DFT results

At the HSE06 level, a neutral zirconium-on-hafnium antisite (Zr_{Hf}) in HfZr3Sn2N2 (P3m1, #156) (32-atom simulation cell) (remark: doubtful) shows an electronic density of states near the Fermi level (within about 0.4 eV) of 0.409 states/eV per atom.
According to HSE06, antimony incorporated on the germanium sublattice (Sb_{Ge}) (3-fold site) in Hf2Ge3SiN8 (Cm, #8) (on 1 of 6 sublattice sites) has a calculated widest DOS gap near the Fermi level E_F of 0.918 eV and a calculated energy gap between occupied and unoccupied states of 0.000 eV.
According to PBEsol, In2PSb (P1, #1) has a calculated energy gap between occupied and unoccupied states of 0.000 eV.
At the HSE06 level, a neutral platinum-on-aluminum antisite (Pt_{Al}) (next to 5 Al, 4 Ni and 4 Pt) in Co2PtNi2Al5 (P4mm, #99) (40-atom simulation cell) shows an electronic density of states near the Fermi level (within about 0.4 eV) of 0.291 states/eV per atom.
At the LDA level, gold incorporated on the nickel sublattice (Au_{Ni}) (16-fold site) in NbNi5 (F-43m, #216) (20% Au doping) shows an electronic density of states near the Fermi level (within about 0.4 eV) of 0.714 states/eV per atom.
According to TM, ZnCu4NiSe8 (R3m, #160) (remark: doubtful: it includes the strain energy of another functional's geometry) has an excess enthalpy over a mechanical mixture of F-43m Zn5NiSe8 and F-43m Cu5NiSe8 of 3.741 meV atom⁻¹.
According to r2SCAN, a neutral vacancy on the indium sublattice (V_{In}) (site 1 of 2) in In2GaAl3N6 (R3, #146) (48-atom supercell, referenced to the pure elements) has an E_form of 5.89 eV.
According to HSE06, an Y2AgSe(001) slab (Cmcm, #63) (film thickness 6.2 Å) has a calculated bandgap energy of 0.00 eV.
At the PBEsol level, an AuBi2Sb(10-10) slab (R-3m, #166) (film thickness 6.2 Å) shows an electronic density of states near the Fermi level (within about 0.2 eV) of 0.363 states/eV per atom.
At the r2SCAN level, a neutral Cu interstitial in LaSe2 (C2/m) (24-atom cell) shows a maximum atomic displacement in the host lattice of 0.315 Å.
According to LDA, copper incorporated on the cobalt sublattice (Cu_{Co}) in Co2AuSn4 (R-3m, #166) (on 1 of 8 sublattice sites) (remark: doubtful: it includes the strain energy of another functional's geometry) has a substitution energy of 0.21 eV.
According to HISS, a (11-20) film of CdInPSe (about 8 Å thick (on the ordered crystal's own axes), with As for the outermost P) has an IP of 6.08 eV.
At the HSE06 level, the (110) surface of Ca2Ti2SnO8 (C2/m) (5.3 Å film) shows an IP of 8.04 eV.
According to TM, aluminum incorporated on the zinc sublattice (Al_{Zn}) in ZrAgZn2 (Fm-3m, #225) (on 1 of 16 sublattice sites) has an electronic density of states near the Fermi level (within about 0.4 eV) of 0.433 states/eV per atom.
At the r2SCAN level, Co2CuSn4 (C2/m, #12) shows an average volume per atom of 18.4 Å3/atom.
At the r²SCAN+rVV10 level, V substituting for Mo (next to 6 Se) in NbMo3Se4Te4 (P3m1) (1 in 9) shows a substitution energy of -0.12 eV.